## SnS2 [R-3m], +4.5% uniaxial strain along [1-100]
r²SCAN+D3(BJ) results
average lateral strain: -1.171 %

## CdAs2 [I4122], +1.6% uniaxial strain along [001]
HSE06 hybrid DFT results
average lateral strain: -0.578 %

## Mn3Ir3CrV [P-6m2], -1% uniaxial strain along [11-20]
GGA-PBEsol results
average lateral strain: 0.271 %

## SnCa3Sr3S8 [R-3m], +1.5% uniaxial strain along [11-20]
r2SCAN meta-GGA results
average lateral strain: -0.374 %

## CuPN2 [I-42d], -3.6% uniaxial strain along [001]
r2SCAN meta-GGA results
average lateral strain: 1.456 %

## Sr2CoZnO2Se2 [P3m1], -1.5% uniaxial strain along [11-20]
HSE06 hybrid DFT results
remark: not the ground state
average lateral strain: 0.477 %

## LaRu2Si2N [I4/mmm], +1.5% uniaxial strain along [110]
r2SCAN meta-GGA results
average lateral strain: -0.446 %

## epsilon-InSe [P-6m2], +1.5% uniaxial strain along [11-20]
r²SCAN+D3(BJ) results
average lateral strain: -0.442 %

## Si3CGe2 [I-4m2], -2.4% uniaxial strain along [110]
r2SCAN meta-GGA results
average lateral strain: 0.645 %

## α-quartz GeO2 [P3121], +1.6% uniaxial strain along [1-100]
r2SCAN meta-GGA results
average lateral strain: -0.391 %

## ordered SnSSe0.5Te0.5 [P3m1], +0.5% uniaxial strain along [1-100]
r²SCAN+D3(BJ) results
average lateral strain: -0.167 %

## AlScCO [P63mc], +1.6% uniaxial strain along [1-100]
r2SCAN meta-GGA results
average lateral strain: -0.309 %